Computed values

| Crystal | Case | Functional | Remark | Vacancy-mediated migration barrier into an adjacent W vacancy [eV] |
|---|---|---|---|---|
| amorphous WSi2 with one W atom replaced by Au | avg. over sites | PBEsol on r²SCAN geometries | not checked against measurements; a learned potential made the glass; sites were chosen for an easy hop of the host's atom | 0.80 |
| amorphous Ru46W28N26 with one W atom replaced by Si | avg. over sites | RPBE on r²SCAN geometries | not checked against measurements; a learned potential made the glass; other atoms move most in some hops; some hops end in hardly any well; only 2 sites gave a value; sites were chosen for an easy hop of the host's atom | 0.75 |
| amorphous W50Si20N30 with one W atom replaced by Y | avg. over sites | PBEsol on r²SCAN geometries | not checked against measurements; a learned potential made the glass; some hops end in hardly any well; only 2 sites gave a value; sites were chosen for an easy hop of the host's atom | 1.03 |
| amorphous W36Si14N50 with one W atom replaced by Mg | avg. over sites | RPBE on r²SCAN geometries | not checked against measurements; a learned potential made the glass; the glass settled further at some sites; sites were chosen for an easy hop of the host's atom | 0.78 |
| amorphous WSi2 with one W atom replaced by In | avg. over sites | RPBE on r²SCAN geometries | not checked against measurements; a learned potential made the glass; sites were chosen for an easy hop of the host's atom | 0.84 |
| amorphous W50Si20N30 with one W atom replaced by Ti | avg. over sites | PBEsol on r²SCAN geometries | not checked against measurements; a learned potential made the glass; some hops don't start from their lowest state; some hops end in hardly any well; sites were chosen for an easy hop of the host's atom | 1.10 |
| amorphous W36Si14N50 with one W atom replaced by Ge | avg. over sites | RPBE on r²SCAN geometries | not checked against measurements; a learned potential made the glass; some hops end in hardly any well; the glass settled further at some sites; sites were chosen for an easy hop of the host's atom | 0.65 |
| P on W's site in amorphous W64B20N16 | mean over sites | RPBE on r²SCAN geometries | not checked against measurements; a learned potential made the glass; some hops don't start from their lowest state; sites were chosen for an easy hop of the host's atom | 0.36 |
| amorphous WSi2 with one W atom replaced by B | avg. over sites | PBEsol on r²SCAN geometries | not checked against measurements; a learned potential made the glass; sites were chosen for an easy hop of the host's atom | 1.06 |